clean monoclinic HfO₂(001) slab, reacted H2S (split into SH (on Hf) and H (on O)), adsorbed at an areal density of 0.95/nm² by r2SCAN on r2SCAN+rVV10 geometries (remark: the surface is metastable, as it has a lower form; other products may be lower) -> ΔE_vac (adsorbate-covered minus adsorbate-free surface) 0.11 eV
α-cristobalite SiO₂ (101) with silanol number αOH = 4.9 nm⁻² (single silanols), adsorbed product of the step O-Zr(C5H5)(NMe2)2* → O-ZrH(C5H5)(NMe2)* + MeN=CH2 (earlier: ZrCp(NMe2)3 binds at O-H and loses NMe2 as HNMe2), adsorbed at an areal density of 0.61/nm² by r2SCAN on r2SCAN+rVV10 geometries (remark: the product may have lower forms) -> ΔE_vac (adsorbate-covered minus adsorbate-free surface) -0.68 eV
clean α-Al₂O₃(0001), reacted SiH3(NEt2) (split into C4H12NSi (on Al and O) and H (on Al)), adsorbed at an areal density of 0.73/nm² by r2SCAN on r2SCAN+rVV10 geometries (remark: other products may be lower) -> ΔE_vac (adsorbate-covered minus adsorbate-free surface) -0.33 eV
(0001)-oriented β-Si₃N₄ with surface concentrations of 6.0 × 10¹⁴ NH₂/cm² and 6.0 × 10¹⁴ NH/cm², adsorbed product of the step N-TaCl4* + NH3 → N-TaCl3(NH2)* + HCl (earlier: TaCl5 binds at N-H and loses Cl as HCl), adsorbed at an areal density of 0.67/nm² by r2SCAN on r2SCAN+rVV10 geometries (remark: the product may have lower forms) -> ΔE_vac (adsorbate-covered minus adsorbate-free surface) 1.36 eV
(110) face of silicon whose topmost atoms each carry a single hydrogen atom, adsorbed product of the step Si-H* + MoO2Cl2 → Si-MoO2Cl* + HCl, adsorbed at an areal density of 0.80/nm² by r2SCAN on r2SCAN+rVV10 geometries (remark: the product may have lower forms) -> ΔE_vac (adsorbate-covered minus adsorbate-free surface) 0.40 eV
pristine surface of amorphous InGaZnO₄, intact adsorbed MgCp2, adsorbed at an areal density of 0.86/nm² by r2SCAN on r2SCAN+rVV10 geometries (remark: one small patch, and a learned potential made the glass; partly dissociated, with a bond stretched by over 18%; at best metastable, as a reacted form is lower) -> ΔE_vac (adsorbate-covered minus adsorbate-free surface) -0.56 eV
hydroxylated monoclinic ZrO2(-111), with 4.5 bridging OH per nm², adsorbed product of the step O-H* + MoO2Cl2 → O-MoO2Cl* + HCl, coverage 0.75 per nm² by r2SCAN on r2SCAN+rVV10 geometries (remark: the product may have lower forms) -> ΔE_vac (adsorbate-covered minus adsorbate-free surface) 0.57 eV